Formula; Symmetry; System; Method; Strain component in the direction normal to (001) [%]
Ta3Ge; I-4; +3% biaxial strain in the (001) plane; r2SCAN meta-GGA; -1.922